Simulation summary

SrCd(SO4)2 [P-3] by r2SCAN => dNN(S–O) 1.48 angstrom, dNN(Cd–O) 2.27 angstrom, dNN(Sr–O) 2.74 angstrom
Ca3Hf3TaN8 [R-3m] by r2SCAN => dNN(Ta–N) 2.10 angstrom, dNN(Hf–N) 2.21 angstrom, dNN(Ca–N) 2.47 angstrom
UNi4Sn [F-43m] by r2SCAN => nearest-neighbour spacing d(Ni–Ni) 2.46 angstrom, dNN(Ni–Sn) 2.91 angstrom, dNN(U–Ni) 2.91 angstrom
CaPd4Al6 [P-6m2] by r2SCAN => dNN(Pd–Al) 2.52 angstrom, dNN(Ca–Al) 3.25 angstrom
K2PrSmS4 [P2/m] by r²SCAN+rVV10 => dNN(Sm–S) 2.82 angstrom, dNN(Pr–S) 2.87 angstrom, dNN(K–S) 3.18 angstrom
La4CoZn2 [P21/m] by r2SCAN => dNN(La–Co) 2.30 angstrom, dNN(Co–Zn) 2.54 angstrom, dNN(La–Zn) 3.03 angstrom
Pd12AuSn3 [P4/mmm] by r2SCAN => dNN(Pd–Sn) 2.77 angstrom, nearest-neighbour spacing d(Pd–Pd) 2.81 angstrom, dNN(Pd–Au) 2.82 angstrom
Zr4BS3 [Cmmm] by r2SCAN => dNN(Zr–B) 2.32 angstrom, dNN(Zr–S) 2.61 angstrom
Ni3RhPd [P-1] by r2SCAN => dNN(Ni–Rh) 2.50 angstrom, nearest-neighbour spacing d(Ni–Ni) 2.51 angstrom, dNN(Ni–Pd) 2.55 angstrom
Ta2Ni3Se8 [Pbam] by r2SCAN => dNN(Ni–Se) 2.32 angstrom, dNN(Ta–Se) 2.53 angstrom
CeZn2 [Imma] by r2SCAN => nearest-neighbour spacing d(Zn–Zn) 2.60 angstrom, dNN(Ce–Zn) 3.11 angstrom
Sr2PtTiO6 [P21/c] by r2SCAN => dNN(Ti–O) 1.95 angstrom, dNN(Pt–O) 2.00 angstrom, dNN(Sr–O) 2.54 angstrom
Rb2PdSb2 [Cmcm] by r²SCAN+rVV10 => dNN(Pd–Sb) 2.67 angstrom, dNN(Rb–Pd) 3.36 angstrom, dNN(Rb–Sb) 3.65 angstrom
SrGa2Te4 [I422] by r²SCAN+rVV10 => dNN(Ga–Te) 2.64 angstrom, dNN(Sr–Te) 3.48 angstrom
Ca3Cu2 [P4/mbm] by r2SCAN => nearest-neighbour spacing d(Cu–Cu) 2.44 angstrom, dNN(Ca–Cu) 3.10 angstrom
AgIn4 [I4/m] by r2SCAN => nearest-neighbour spacing d(In–In) 3.15 angstrom, dNN(Ag–In) 3.21 angstrom
BaPdAl2 [Cmcm] by r2SCAN => dNN(Pd–Al) 2.56 angstrom, dNN(Ba–Pd) 3.23 angstrom
SrAcPd2 [Amm2] by r2SCAN => nearest-neighbour spacing d(Pd–Pd) 2.93 angstrom, dNN(Ac–Pd) 3.17 angstrom, dNN(Sr–Pd) 3.19 angstrom
Ba6Y3Cu6Co3O22 [P2/m] by r²SCAN+U => dNN(Co–O) 1.78 angstrom, dNN(Cu–O) 1.94 angstrom, dNN(Y–O) 2.39 angstrom, dNN(Ba–O) 2.71 angstrom
Y6Pd5Pt [Cmmm] by r2SCAN => dNN(Y–Pd) 3.00 angstrom, dNN(Y–Pt) 3.01 angstrom
C16H13N3S2 [P21] by r²SCAN+rVV10 => dNN(H–N) 1.02 angstrom, dNN(C–H) 1.08 angstrom, dNN(C–N) 1.29 angstrom, nearest-neighbour spacing d(C–C) 1.38 angstrom, dNN(C–S) 1.73 angstrom
Tl5PaS5 [C2/m] by r²SCAN+rVV10 => dNN(Pa–S) 2.57 angstrom, dNN(Tl–S) 2.92 angstrom
YZn2In2 [I4/mmm] by r2SCAN => nearest-neighbour spacing d(Zn–Zn) 2.33 angstrom, dNN(Zn–In) 2.74 angstrom, dNN(Y–Zn) 3.25 angstrom
Na2PHS4 [Pmn21] by r²SCAN+rVV10 => dNN(H–S) 1.34 angstrom, dNN(P–S) 2.00 angstrom, dNN(Na–S) 2.70 angstrom
Er2Ni12As7 [P-6] by r2SCAN => dNN(Ni–As) 2.25 angstrom, dNN(Er–As) 2.94 angstrom
Sr8Ge3N4 [Cc] by r²SCAN+rVV10 => dNN(Ge–N) 1.85 angstrom, dNN(Sr–N) 2.38 angstrom, dNN(Sr–Ge) 2.90 angstrom
La2YNi9 [R-3m] by r2SCAN => nearest-neighbour spacing d(Ni–Ni) 2.41 angstrom, dNN(Y–Ni) 2.86 angstrom, dNN(La–Ni) 2.88 angstrom
Sc8Co2Ru [C2/m] by r2SCAN => dNN(Sc–Ru) 2.50 angstrom, dNN(Sc–Co) 2.55 angstrom
Hf5Sn4 [P63/mcm] by r2SCAN => dNN(Hf–Sn) 2.86 angstrom, nearest-neighbour spacing d(Hf–Hf) 2.94 angstrom
KTlUO4 [I4mm] by r2SCAN => dNN(U–O) 1.92 angstrom, dNN(K–O) 2.75 angstrom, dNN(Tl–O) 2.80 angstrom
ScCo2Ge [Fm-3m] by r2SCAN => dNN(Co–Ge) 2.58 angstrom, dNN(Sc–Co) 2.58 angstrom
MgGaSn [P-1] by r2SCAN => nearest-neighbour spacing d(Ga–Ga) 2.69 angstrom, dNN(Ga–Sn) 2.82 angstrom, dNN(Mg–Ga) 2.82 angstrom